Formula; Theory; Remark; Barrier height ΦBn [eV]; Barrier height ΦBp [eV]
ZrGe₂(010) on Bi₂TeO₅(100); r2SCAN+rVV10 with HSE06 band edges; this method failed a lab check: a barrier's change between two metals on one substrate; 0.24; 2.84